| Crystal | Space group | System | Functional | Remark | Result |
|---|---|---|---|---|---|
| titanium disilicide (TiSi2) | Fddd, #70 | free-standing (001) slab, 0.64 nm thick,, a < b < c setting, 3 atomic layers thick, ordered Cl adlayer on the top surface at 5.1 atoms/nm², T = 300 K, transport along [100] | DFT (r2SCAN) | not checked against measurements | ballistic conductance normalised to width 4.45 G₀/nm; ballistic Landauer conductance per cross-sectional area G/A 0.539 ×10¹⁵ S/m²; ballistic conductance per area normalized to the bulk value 0.806; conductivity relative to bulk at the same constant relaxation time 0.369; G_bal/G_bal,clean along the same crystal direction 0.877 |
| cobalt disilicide (CoSi2) | Fm-3m, #225 | free-standing (100) slab, 0.71 nm thick,, conduction along [011] at 300 K, ordered array of 7.1 chlorine adatoms per nm² on the upper face of 5 atomic layers ending in silicon on both sides | DFT (r2SCAN) | not checked against measurements | G_ball/W (ΔEF = -0.2 eV) 7.73 G₀/nm; G_ball/W (ΔEF = -0.1 eV) 6.96 G₀/nm; G_ball/W (ΔEF = +0.1 eV) 6.92 G₀/nm; G_ball/W (ΔEF = +0.2 eV) 7.22 G₀/nm |
| Pd2Si | P-62m | free-standing 0.56 nm thick (10-10) film, 7 atomic layers, both faces Pd-terminated and cut 0.34 Å above the next Si layer, 300 K, current along [0001] | PBEsol + non-self-consistent spin-orbit coupling on rescaled r²SCAN geometries | not checked against measurements | G_ball/W (ΔEF = -0.2 eV) 3.27 G₀/nm; G_ball/W (ΔEF = -0.1 eV) 3.25 G₀/nm; G_ball/W (ΔEF = +0.1 eV) 2.29 G₀/nm; G_ball/W (ΔEF = +0.2 eV) 2.33 G₀/nm |
| ruthenium aluminide (RuAl) | Pm-3m, #221 | free-standing (111) slab, 1.12 nm thick,, conduction along [10-1] at 300 K, ordered array of 6.5 chlorine adatoms per nm² on the upper face of 13 atomic layers ending in aluminum on both sides | PBEsol on rescaled r²SCAN geometries | not checked against measurements | G_ball/W (ΔEF = -0.2 eV) 12.2 G₀/nm; G_ball/W (ΔEF = -0.1 eV) 11.7 G₀/nm; G_ball/W (ΔEF = +0.1 eV) 9.90 G₀/nm; G_ball/W (ΔEF = +0.2 eV) 8.79 G₀/nm |
| nickel monoaluminide (NiAl) | Pm-3m, #221 | free-standing (100) slab, 1.29 nm thick,, conduction along [011] at 300 K, ordered array of 6.1 chlorine adatoms per nm² on the upper face of 9 atomic layers ending in aluminum on both sides | DFT (r2SCAN) | not checked against measurements | G_ball/W (ΔEF = -0.2 eV) 15.5 G₀/nm; G_ball/W (ΔEF = -0.1 eV) 14.6 G₀/nm; G_ball/W (ΔEF = +0.1 eV) 15.8 G₀/nm; G_ball/W (ΔEF = +0.2 eV) 15.2 G₀/nm |
| niobium (Nb) | Im-3m, #229 | free-standing (111) slab, 2.97 nm thick,, 31-atomic-layer film with current flowing along [10-1] at 300 K | RPBE on rescaled r²SCAN geometries | not checked against measurements; a slightly lower magnetic state may exist | G_ball/W (ΔEF = -0.2 eV) 34.7 G₀/nm; G_ball/W (ΔEF = -0.1 eV) 31.7 G₀/nm; G_ball/W (ΔEF = +0.1 eV) 26.7 G₀/nm; G_ball/W (ΔEF = +0.2 eV) 24.6 G₀/nm |
| Pt | Fm-3m | free-standing 0.69 nm thick (110) film, 5 atomic layers, 300 K, current along [001] | DFT-PBEsol | not checked against measurements | G_ball/W (ΔEF = -0.2 eV) 14.0 G₀/nm; G_ball/W (ΔEF = -0.1 eV) 16.1 G₀/nm; G_ball/W (ΔEF = +0.1 eV) 14.2 G₀/nm; G_ball/W (ΔEF = +0.2 eV) 12.2 G₀/nm |
| RhAl | Pm-3m | free-standing 1.94 nm thick (100) film, 13 atomic layers, both faces Al-terminated, 300 K, current along [010] | PBEsol on rescaled r²SCAN geometries | not checked against measurements | G_ball/W (ΔEF = -0.2 eV) 12.3 G₀/nm; G_ball/W (ΔEF = -0.1 eV) 14.6 G₀/nm; G_ball/W (ΔEF = +0.1 eV) 17.6 G₀/nm; G_ball/W (ΔEF = +0.2 eV) 19.2 G₀/nm |
| CuAl2 | I4/mcm | free-standing 1.7 nm thick (100) film, 17 atomic layers, both faces Al-terminated and cut 1.09 Å above the next Al layer, 300 K, current along [010] | RPBE on rescaled r²SCAN geometries | not checked against measurements | ballistic conductance normalised to width 18.0 G₀/nm; ballistic Landauer conductance per cross-sectional area G/A 0.806 ×10¹⁵ S/m²; ballistic conductance per area normalized to the bulk value 0.855; conductivity relative to bulk at the same constant relaxation time 0.747 |
| molybdenum disilicide (MoSi2) | I4/mmm, #139 | free-standing (101) slab, 0.59 nm thick,, conduction along [010] at 300 K, slab of 6 atomic layers cleaved to leave Si 0.99 Å above the underlying Mo plane on each face, ordered array of 7.4 O adatoms per nm² on the upper face | DFT (r2SCAN) | not checked against measurements | ballistic conductance normalised to width 4.78 G₀/nm; ballistic Landauer conductance per cross-sectional area G/A 0.625 ×10¹⁵ S/m²; ballistic conductance per area normalized to the bulk value 5.77; conductivity relative to bulk at the same constant relaxation time 2.84; G_bal/G_bal,clean along the same crystal direction 0.960 |
| aluminum (Al) | Fm-3m, #225 | free-standing (111) slab, 0.69 nm thick,, 3 layers of atoms, upper face decorated with ordered oxygen adatoms (7.3 nm⁻²), J ∥ [1-21], T = 300 K | PBEsol on rescaled r²SCAN geometries | not checked against measurements | G_ball/W (ΔEF = -0.2 eV) 6.85 G₀/nm; G_ball/W (ΔEF = -0.1 eV) 6.82 G₀/nm; G_ball/W (ΔEF = +0.1 eV) 5.64 G₀/nm; G_ball/W (ΔEF = +0.2 eV) 5.12 G₀/nm |
| tungsten disilicide (WSi2) | I4/mmm, #139 | free-standing (110) slab, 1.82 nm thick,, 8-atomic-layer film with current flowing along [1-10] at 300 K | PBEsol + non-self-consistent spin-orbit coupling on rescaled r²SCAN geometries | not checked against measurements | ballistic conductance normalised to width 7.96 G₀/nm; ballistic Landauer conductance per cross-sectional area G/A 0.340 ×10¹⁵ S/m²; ballistic conductance per area normalized to the bulk value 2.57; conductivity relative to bulk at the same constant relaxation time 1.07 |
| iridium (Ir) | Fm-3m, #225 | free-standing (111) slab, 0.22 nm thick,, thickness 1 ML, temperature 300 K, current direction [1-21] | PBEsol on rescaled r²SCAN geometries | not checked against measurements; the relaxation wasn't fully converged | G_ball/W (ΔEF = -0.2 eV) 10.8 G₀/nm; G_ball/W (ΔEF = -0.1 eV) 10.5 G₀/nm; G_ball/W (ΔEF = +0.1 eV) 9.76 G₀/nm; G_ball/W (ΔEF = +0.2 eV) 8.59 G₀/nm |
| tungsten (W) | Im-3m, #229 | free-standing (111) slab, 0.46 nm thick,, 5-atomic-layer film with current flowing along [10-1] at 300 K | RPBE on rescaled r²SCAN geometries | not checked against measurements; very sensitive to the Fermi level | ballistic conductance normalised to width 1.93 G₀/nm; ballistic Landauer conductance per cross-sectional area G/A 0.323 ×10¹⁵ S/m²; ballistic conductance per area normalized to the bulk value 0.395; conductivity relative to bulk at the same constant relaxation time 0.132 |
| copper (Cu) | Fm-3m, #225 | free-standing (100) slab, 1.07 nm thick,, 6 layers of atoms, upper face decorated with ordered hydrogen adatoms (7.8 nm⁻²), J ∥ [001], T = 300 K | DFT (r2SCAN) | not checked against measurements | ballistic conductance normalised to width 9.68 G₀/nm; ballistic Landauer conductance per cross-sectional area G/A 0.699 ×10¹⁵ S/m²; ballistic conductance per area normalized to the bulk value 0.632; conductivity relative to bulk at the same constant relaxation time 0.452; G_bal/G_bal,clean along the same crystal direction 0.688 |
| platinum silicide (PtSi) | Pnma, #62 | free-standing (100) slab, 0.84 nm thick,, [001] transport at 300 K, 12 atomic layers, two Si-terminated surfaces with an as-cut outer Si–Pt interlayer distance of 0.96 Å | RPBE on rescaled r²SCAN geometries | not checked against measurements | G_ball/W (ΔEF = -0.2 eV) 3.95 G₀/nm; G_ball/W (ΔEF = -0.1 eV) 3.84 G₀/nm; G_ball/W (ΔEF = +0.1 eV) 4.09 G₀/nm; G_ball/W (ΔEF = +0.2 eV) 4.20 G₀/nm |
| molybdenum (Mo) | Im-3m, #229 | free-standing (110) slab, 1.12 nm thick,, 5 layers of atoms, upper face decorated with ordered nitrogen adatoms (7.1 nm⁻²), J ∥ [1-1-1], T = 300 K | RPBE on rescaled r²SCAN geometries | not checked against measurements | G_ball/W (ΔEF = -0.2 eV) 14.5 G₀/nm; G_ball/W (ΔEF = -0.1 eV) 14.7 G₀/nm; G_ball/W (ΔEF = +0.1 eV) 13.0 G₀/nm; G_ball/W (ΔEF = +0.2 eV) 14.1 G₀/nm |
| tantalum nitride (TaN) | P-6m2, #187 | free-standing (10-10) slab, 0.76 nm thick,, Ta-terminated upper face, dissimilar lower face, 6 atomic layers, I ∥ [0001] at 300 K | RPBE on rescaled r²SCAN geometries | not checked against measurements | ballistic conductance normalised to width 4.18 G₀/nm; ballistic Landauer conductance per cross-sectional area G/A 0.421 ×10¹⁵ S/m²; ballistic conductance per area normalized to the bulk value 15.1; conductivity relative to bulk at the same constant relaxation time 16.5 |
| titanium nitride (TiN) | Fm-3m, #225 | free-standing (110) slab, 0.45 nm thick,, 3-atomic-layer film with current flowing along [001] at 300 K | RPBE on rescaled r²SCAN geometries | not checked against measurements | G_ball/W (ΔEF = -0.2 eV) 4.28 G₀/nm; G_ball/W (ΔEF = -0.1 eV) 4.55 G₀/nm; G_ball/W (ΔEF = +0.1 eV) 4.80 G₀/nm; G_ball/W (ΔEF = +0.2 eV) 4.66 G₀/nm |
| cobalt aluminide (CoAl) | Pm-3m, #221 | free-standing (110) slab, 1.4 nm thick,, 7-atomic-layer film with current flowing along [001] at 300 K | RPBE on rescaled PBEsol geometries | not checked against measurements | ballistic conductance normalised to width 11.0 G₀/nm; ballistic Landauer conductance per cross-sectional area G/A 0.597 ×10¹⁵ S/m²; ballistic conductance per area normalized to the bulk value 1.28; conductivity relative to bulk at the same constant relaxation time 0.926 |
| RuSi | Pm-3m | free-standing 1.02 nm thick (100) film, 7 atomic layers, both faces Si-terminated, 300 K, current along [011] | DFT (r2SCAN) | not checked against measurements; magnetic here, unlike the bulk, perhaps spuriously; functionals differ widely on its moments | G_ball/W (ΔEF = -0.2 eV) 8.05 G₀/nm; G_ball/W (ΔEF = -0.1 eV) 7.38 G₀/nm; G_ball/W (ΔEF = +0.1 eV) 7.73 G₀/nm; G_ball/W (ΔEF = +0.2 eV) 8.37 G₀/nm |
| titanium trialuminide (Al3Ti) | I4/mmm, #139 | free-standing (101) slab, 0.44 nm thick,, D022 structure, 5 atomic layers, both faces Al-terminated and cut 0.87 Å above the next Al layer, 300 K, current along [1-1-1] | RPBE on rescaled r²SCAN geometries | not checked against measurements; functionals differ widely on its moments | G_ball/W (ΔEF = -0.2 eV) 2.94 G₀/nm; G_ball/W (ΔEF = -0.1 eV) 2.67 G₀/nm; G_ball/W (ΔEF = +0.1 eV) 3.65 G₀/nm; G_ball/W (ΔEF = +0.2 eV) 4.39 G₀/nm |
| TaSi2 | P6222 | free-standing 0.44 nm thick (0001) film, 2 atomic layers, 300 K, current along [11-20] | DFT (r2SCAN) | not checked against measurements | ballistic conductance normalised to width 3.98 G₀/nm; ballistic Landauer conductance per cross-sectional area G/A 0.706 ×10¹⁵ S/m²; ballistic conductance per area normalized to the bulk value 1.89; conductivity relative to bulk at the same constant relaxation time 2.23 |
| rhodium metal (Rh) | Fm-3m, #225 | free-standing (100) slab, 1.33 nm thick,, 7-atomic-layer film with current flowing along [011] at 300 K | DFT (r2SCAN) | not checked against measurements | ballistic conductance normalised to width 29.7 G₀/nm; ballistic Landauer conductance per cross-sectional area G/A 1.73 ×10¹⁵ S/m²; ballistic conductance per area normalized to the bulk value 0.747; conductivity relative to bulk at the same constant relaxation time 0.593 |